DFT results

* ordered Sr0.25Ca0.75O3 (C2, No. 5): LDA (remark: doubtful: it includes the strain energy of another functional's geometry) ΔE_mix vs. Aea2 SrO3 and Aea2 CaO3 2.200 meV per atom